{"compound": "slab model of the orthorhombic Pca21 ZrO₂ (001) surface (free-standing, 5 cation layers)", "system": "polar along c, both faces bare and identified by their as-cleaved polarity", "method": "PBEsol on r²SCAN+rVV10 geometries", "remark": "not checked against measurements", "energy of the crystal that it was cut from relative to the bulk monoclinic (P21/c) phase [meV per cation]": 52.3}
{"compound": "slab model of the orthorhombic Pca21 HfO₂ (101) surface (free-standing, 8 cation layers)", "system": "polar along c, both faces bare", "method": "HSE06 on r²SCAN+rVV10 geometries", "remark": "not checked against measurements", "energy of the crystal that it was cut from relative to the bulk monoclinic (P21/c) phase [meV per cation]": 72.4}
{"compound": "slab model of the orthorhombic Pca21 Hf₀.₅Zr₀.₅O₂ (011) surface (free-standing, 8 cation layers)", "system": "polarization along c, alternating Hf and Zr planes, 3 O per 37 Å² cell on each surface replaced by 2 F each", "method": "r²SCAN on r²SCAN+rVV10 geometries", "remark": "not checked against measurements", "energy of the crystal that it was cut from relative to the bulk monoclinic (P21/c) phase [meV per cation]": 54.6, "vacuum level at the polarization's positive face minus that at its negative face [eV]": -1.20}